CsNiSe3Th in P-1, No. 2 by r²SCAN+rVV10 -> heat of formation -1.45 eV/atom